First-principles data

We ran r2SCAN+rVV10 on lithium zirconium nitride (space group P-3m1) and found that its volume is 10 Å³/atom.
We ran r²SCAN on InGaSiTe4 (space group I-4) and found that its density is 4.93 g/cm³, its energy above competing phases is 139 meV/atom and its cohesive energy is 2.92 eV/atom.
When Ba2 O6 Ti1 Zr1 (space group Fm-3m) is calculated with r²SCAN, the formation energy is -3.5 eV/atom.
When Ge1 Te1 Zr1 (space group I4/mmm) is calculated with r2SCAN+rVV10, the formation energy is -0.8 eV/atom.